With DFT (PBEsol), we obtain for a (110) slab of Ca3Pd2Ag (No. 123) (7.5-Å-thick slab) a calculated band-gap energy of 0.00 eV. With DFT-LDA, we obtain for a sheet of H4NI (P4/nmm) (1 layer) a calculated band-gap energy of 4.46 eV. With DFT-LDA, we obtain for a (100) slab of ScPtIn2 (No. 139) (11.2-Å-thick slab) a calculated band-gap energy of 0.00 eV. Calculations on a (110) slab of La2OSe2 (No. 36) (8.0-Å-thick slab) with HSE06 hybrid DFT yield a calculated band-gap energy of 2.93 eV. With HISS, we obtain for a (100) slab of YFeF6 (No. 12) (5.2-Å-thick slab) a calculated band-gap energy of 5.78 eV. Calculations on a (100)-oriented slab of LaSnO (roughly 10 angstroms thick, using the ordered phase's crystallographic axes, outermost lanthanum atoms replaced by lutetium) with DFT (PBEsol) yield a calculated band-gap energy of 0.00 eV. With v2-sregTM, we obtain for Pb4Cd2TeSe5 (C2) a calculated band-gap energy of 0.47 eV. Calculations on PdInF6 (No. 12) with rev-vdW-DF2 (remark: doubtful: a missing or small moment may come from starting with too little spin, or none) yield a calculated band-gap energy of 0.00 eV. Calculations on a (100) slab of Ir3Ni7 (No. 12) (12.6-Å-thick slab) with HSE06 hybrid DFT yield a calculated band-gap energy of 0.00 eV. With r2SCAN meta-GGA, we obtain for Y2Sc2BiTe3 (No. 65) a calculated band-gap energy of 0.00 eV. With HSE06 hybrid DFT, we obtain for Ag4Ga4TeSSe6 (P1) a calculated band-gap energy of 0.00 eV. With DFT (PBEsol), we obtain for a (010) slab of VNi2Ge (No. 11) (3.8-Å-thick slab) a calculated band-gap energy of 0.00 eV. Calculations on Zr6N6Te2S (P-31m) with mBEEF yield a calculated band-gap energy of 0.00 eV. With DFT (PBEsol), we obtain for the (100) surface of Ti2PtSi2 (P4/mbm) (12.4 Å film) a calculated band-gap energy of 0.00 eV. As measured, bulk PbSnS2 (Pnma) has an optical gap of 1.05 eV. Calculations on the (010) surface of PbSnS2 (C2/m) (8.2 Å film) with HISS+SOC (remark: doubtful: the cells may differ in a second way, such as a distortion that only some of them made, so their differences needn't come from the stated change) yield a calculated band-gap energy of 1.58 eV. Calculations on the (010) surface of MgZn4Se4Te (Cm) (4.1 Å film) with HISS yield a calculated band-gap energy of 3.84 eV. With DFT (PBEsol), we obtain for SrCaY4O8 (No. 38) a calculated band-gap energy of 3.07 eV. With HSE12s, we obtain for TaNbNi (No. 69) a calculated band-gap energy of 0.00 eV. Calculations on the (110) surface of Pd5Zn6 (C2/m) (10.5 Å film) with r2SCAN+D3(BJ) yield a calculated band-gap energy of 0.00 eV. Calculations on a (110) slab of NaBaHgBi (No. 216) (14.1-Å-thick slab) with PBEsol+D3(BJ) yield a calculated band-gap energy of 0.41 eV. With DFT (PBEsol), we obtain for a (001) slab of Ca3Ni4In4 (No. 217) (7.7-Å-thick slab) a calculated band-gap energy of 0.00 eV. Calculations on a (101) slab of CuAl2Se4 (No. 121) (9.5-Å-thick slab) with DFT-LDA yield a calculated band-gap energy of 0.00 eV. With r2SCAN meta-GGA, we obtain for a (110) slab of TiNb2CN2 (No. 139) (6.5-Å-thick slab) a calculated band-gap energy of 0.00 eV. Calculations on Sr2Cu2In2Se5S (No. 8) with DFT (PBEsol) yield a calculated band-gap energy of 0.19 eV. With r2SCAN meta-GGA, we obtain for LuAu3 (No. 59) a calculated band-gap energy of 0.00 eV. With DFT-LDA, we obtain for Pt4Zn3Al (No. 69) a calculated band-gap energy of 0.00 eV. Calculations on the (100) surface of Hf2TaSi2 (P4/mbm) (13.6 Å film) with HSE06 hybrid DFT yield a calculated band-gap energy of 0.00 eV. Calculations on a (10-11) slab of Li4BaBi2 (No. 166) (12.4-Å-thick slab) with r2SCAN meta-GGA yield a calculated band-gap energy of 1.12 eV. Calculations on a (100) slab of Pt2Sn (No. 139) (7.8-Å-thick slab) with HSEsol yield a calculated band-gap energy of 0.00 eV. Calculations on a (110) slab of Zr3Se (No. 82) (7.8-Å-thick slab) with r2SCAN meta-GGA yield a calculated band-gap energy of 0.00 eV. With DFT (PBEsol), we obtain for a (001) slab of HfTi2V2N5 (No. 139) (10.6-Å-thick slab) a calculated band-gap energy of 0.00 eV. Calculations on a (0001)-oriented slab of Au2Ag3 (approximately 12 Å thick, {111} in cubic notation, with copper replacing the outermost silver) with LDA+SOC yield a calculated band-gap energy of 0.00 eV.